Simulation summary

At the r2SCAN level, F4Ge (C2/c, No. 15) shows an average electron effective mass of 0.70 m₀.
According to PET-MAD-S 1.6 (machine-learned potential), AgLa4Mg3 (P4/mmm, No. 123) has an elastic constant C44 of 20.34 GPa and a Poisson's ratio (Voigt–Reuss–Hill average) of 0.385.